Calculated properties

With RPBE, we obtain for Sn transport along the (11-21)/[1-100] symmetric tilt grain boundary in hexagonal close-packed Ru (remark: the same calculation in r2SCAN missed its lab check) a ΔE<sub>seg</sub> (reference: most stable solute site in bulk Ru, negative = segregation favored) of -0.50 eV.
With r2SCAN meta-GGA, we obtain for Nb diffusion along the Ru(0001)/Ti-terminated TiN(111) coincidence interface (matched at 16:13 surface cells, rotated by 13.9°, TiN strained by 0.3% and 0.3%) (remark: this method missed its lab check; an idealized interface) a ΔE<sub>seg</sub> (reference: most stable solute site in bulk Ru, negative = segregation favored) of -0.19 eV.